Compound  Space group  System  measured  Theory  Remark  Result
monoclinic Li<sub>3</sub>H<sub>3</sub>ICl<sub>2</sub>Br<sub>3</sub>  Cm  -  -  PET-OMat-S (machine-learned potential)  -  ΔE<sub>f</sub> -1.05 eV atom⁻¹
Ag2CdGeTe4  I-42m  -  -  DFT-r2SCAN  -  cell parameter a 6.361 Å; lattice parameter c 12.76 Å; crystallographic density D<sub>x</sub> 5.863 g/cc; ⟨d<sub>NN</sub>⟩ 2.693 Å; average nearest-neighbor distance around Te (CN = 4) 2.760 Å
tetragonal CdIn<sub>2</sub>SiN<sub>4</sub>  I-42m  at 10 GPa  -  DFT-r2SCAN  -  lowest q = 0 optical phonon frequency ν<sub>opt</sub> (minus sign if imaginary) 120.6 cm⁻¹
trigonal Sn<sub>2</sub>PbSi  P3m1  at 4.5 GPa  -  DFT (LDA)  -  mean atomic volume 28.7 Å³/atom
MgGeP2  Pna21  -  -  DFT-PBEsol  -  mean atomic volume 22.0 Å³/atom
Ga3AlN4  Amm2  +3% uniaxial strain along [001]  -  PET-OMat-S (machine-learned potential)  -  energy relative to the unstrained structure 5.892 meV atom⁻¹; σ (uniaxial, tension positive) 5.694 GPa
rhombohedral Cd<sub>3</sub>ZnS<sub>2</sub>Te<sub>2</sub>  R3m  -  -  DFT-HSE06  -  calculated VBM–CBM gap 0.94 eV
LaZnSi  P-6m2  +2% biaxial strain in the (0001) plane  -  PET-OMAD-S (machine-learned potential)  -  energy relative to the unstrained structure 6.777 meV atom⁻¹; average in-plane stress (σ<sub>xx</sub> + σ<sub>yy</sub>)/2 (tensile > 0) 2.401 GPa
B2 ZrZn  -  -  -  DFT-PBEsol  -  ΔE<sub>f</sub> -0.30 eV atom⁻¹
orthorhombic Ti<sub>2</sub>ZrMoC<sub>4</sub>  Pmmm  -  -  BEEF-vdW  -  DOS within ~0.2 eV of E<sub>F</sub> 0.397 states/eV per atom
silicon-III  -  (111)-plane biaxial strain: +1%  -  LAK  -  energy relative to the unstrained structure 2.424 meV atom⁻¹; average in-plane stress (σ<sub>xx</sub> + σ<sub>yy</sub>)/2 (tensile > 0) 2.131 GPa
trigonal Sn<sub>2</sub>Ge<sub>9</sub>Si  P3m1  -  -  PET-MAD-S 1.6 (machine-learned potential)  -  mean atomic volume 24.7 Å³/atom
orthorhombic Ag<sub>2</sub>SnTe<sub>3</sub>  Cmc2<sub>1</sub>  -  -  PET-OMat-S (machine-learned potential)  -  mean atomic volume 34.5 Å³/atom
trigonal V<sub>2</sub>Ru  P-3m1  -  -  DFT-HSE06  -  mean atomic volume 13.0 Å³/atom
orthorhombic VBiTe  Pmn2<sub>1</sub>  -  -  DFT-r2SCAN  not the ground state; without LO-TO splitting  highest-frequency Γ mode without LO–TO splitting 234 cm⁻¹
Rb2SnCl2Br4  C2/m  -  -  DFT-r2SCAN  -  mean atomic volume 33.0 Å³/atom
rhombohedral AuZn<sub>2</sub>Ga  R3m  -  -  DFT-r2SCAN  -  crystallographic density D<sub>x</sub> 9.507 g/cc; ⟨d<sub>NN</sub>⟩ 2.556 Å; cell parameter a 4.283 Å; lattice parameter c 13.11 Å; mean distance between the Zn site and its first-shell neighbors 2.805 Å
trigonal LaAu<sub>2</sub>ZnSi<sub>2</sub>  P-3m1  -  -  DFT-HSE06  -  mean atomic volume 19.1 Å³/atom
zinc-blende CdTe  F-43m  -1% biaxial strain in the (110) plane  unstrained CdTe (F-43m): thermal conductivity = 6 W/(m K) (298 K, approximate value)  DFT-PBEsol  -  lowest q = 0 optical phonon frequency ν<sub>opt</sub> (minus sign if imaginary) 143.2 cm⁻¹; lattice thermal conductivity at 300 K, averaged over x, y and z 6.182 W/m-K; isotropic average of the lattice thermal conductivity tensor at 300 K in the absence of isotopic disorder 6.340 W/m-K
orthorhombic Sr<sub>2</sub>AgAuCo<sub>2</sub>Si<sub>4</sub>  C222  -  -  r2SCAN+rVV10  -  DOS within ~0.2 eV of E<sub>F</sub> 0.381 states/eV per atom; degree of spin polarisation around E<sub>F</sub> -7.26 %; largest on-site spin moment 1.586 μ_B
IrAsS  Pca21  -  -  PET-OMAD-S (machine-learned potential)  -  lowest q = 0 optical phonon frequency ν<sub>opt</sub> (minus sign if imaginary) 114.7 cm⁻¹; lattice thermal conductivity at 300 K, averaged over x, y and z 36.91 W/m-K; isotropic average of the lattice thermal conductivity tensor at 300 K in the absence of isotopic disorder 37.34 W/m-K
orthorhombic Si<sub>2</sub>CGe  Pmm2  uniaxially strained by -2.25% along [010], zero transverse strain  -  DFT-PBEsol  doubtful: the k-mesh, or the interpolation on it, may be too coarse  minimum first-shell coordination distance d<sub>min</sub> of Ge 2.053 Å; first-shell Ge bond distance (max.) 2.322 Å
CsRbS  P42/mmc  -  -  AM05  -  mean atomic volume 41.9 Å³/atom
tetragonal titanium disulfide  P4<sub>2</sub>/mnm  -  -  DFT-PBEsol  -  lowest q = 0 optical phonon frequency ν<sub>opt</sub> (minus sign if imaginary) 54.32 cm⁻¹